amorphous form of InGaZnO₄, O atom (neighbours Ga at 1.83 Å (which has 4 O), Ga at 1.90 Å (3 O), Zn at 1.93 Å (4 O); 3.5 Å from the defect) at an O vacancy holding one H (charge -1; as H on metal; the missing O was bonded to 2 Ga and 1 Zn; nearest metals Zn at 1.6 Å, Ga at 1.8 Å, Ga at 1.9 Å, Zn at 3.2 Å and In at 3.3 Å); LAK on r2SCAN geometries (remark: such values missed their lab check; a learned potential made the glass; it may ionize in a larger cell; metals trap two of the electrons, and in HSE06 such forms are almost never as stable as charge +1); ¹⁷O quadrupolar coupling constant C_Q: 3.87 MHz; quadrupolar asymmetry: 0.25
amorphous SiO₂ surface at a coverage of 4.1 OH per nm², C atom (in C2H7NSi; bonded to 3 H and N; one of 2 alike) of the adsorbed product of the step O-H* + O-SiH(NMe2)2* → (O)2SiH(NMe2)* + HNMe2 (earlier: SiH(NMe2)3 binds at O-H and loses NMe2 as HNMe2), surface coverage 0.69 nm⁻²; HSE06 ΔSCF on r2SCAN+rVV10 geometries (remark: not checked against measurements; one small patch, and a learned potential made the glass; the surface is metastable, as it has a lower form; the product may have lower forms); ΔEB(C 1s) relative to gas-phase 3DMAS (C bound to 3 H and N): 0.34 eV